Compound	Space group	System	Theory	Remark	Result
InP	-	diffusion of interstitial La, triply positive	r2SCAN	-	three-dimensional diffusion barrier 0.85 eV
polar orthorhombic HfO<sub>2</sub>	-	diffusion of interstitial B, triply positive	RPA+ on HSE06's orbitals	this method missed its lab check	migration energy E<sub>m</sub> parallel to [0 0 1] 0.68 eV
MoS2	-	H migration by the interstitial mechanism, bulk 2H, charge -1	HSE06	this method missed its lab check	ΔE<sub>m</sub> for migration in the (0 0 1) plane 0.47 eV
monoclinic ZrO<sub>2</sub>	P2<sub>1</sub>/c, monoclinic	vacancy-mediated F diffusion on the O sublattice, triply positive	r2SCAN	The guest and the vacancy have formal charges of one sign, so they may repel, and be kept together only by the definition	ΔE<sub>m</sub> for migration in the (1 0 0) plane 1.24 eV; highest solute-jump saddle-point energy E<sub>sp</sub> 0.78 eV; upper bound on the 3D migration barrier 1.84 eV